According to HSE06+SOC, the interface of ZnTe$_{0.1875}$Se$_{0.8125}$ with Cd$_{0.0625}$Zn$_{0.9375}$Se (substrate: ZnSe(001)) has a CBM of Cd0.0625Zn0.9375Se relative to ZnTe0.1875Se0.8125 of -0.136 eV, a VBM of ZnTe0.1875Se0.8125 relative to Cd0.0625Zn0.9375Se of 0.361 eV, a computed energy gap of ZnTe0.1875Se0.8125 of 2.005 eV and a computed energy gap of Cd0.0625Zn0.9375Se of 2.230 eV.